When gaseous Se(OEt)⁺ (triplet, cation of: ethoxoselenium) is calculated with ωB97X-D3(BJ), the d(Se–O) is 1.667 angstrom. When an extra Cu atom in OSG (SiCOH) in which one quarter of the bridges are CH₂ (charge q = +1, average of all cells) is calculated with DD-PBE0 on r2SCAN geometries (remark: not checked against measurements; the glass is a bond-switching model), the overall barrier to travel 10 Å from the most stable position is 0.76 eV. We ran r2SCAN on a single layer of SnS-type SnTe (under +1% biaxial strain, relaxed from a polar initial structure) (remark: not checked against measurements) and found that its σ_armchair (2D, tension positive) is 0.31 N/m and its σ_zigzag (2D, tension positive) is 0.53 N/m. We ran scalar-relativistic ωB97M-V on an isolated pair of neutral Ne and Cl atoms (lowest electronic state found, classical scattering by the repulsive part of the potential, by centre-of-mass energy) (remark: not checked against measurements) and found that its MTCS at 100 eV is 2.31 Å², its MTCS at 300 eV is 1.31 Å², its MTCS at 1000 eV is 0.601 Å² and its MTCS at 3000 eV is 0.238 Å².